{"formula": "Hf3AuN", "sg": "#221", "xc": "optB86b-vdW", "N(E) within ~0.4 eV of EF [states/eV per atom]": 0.561}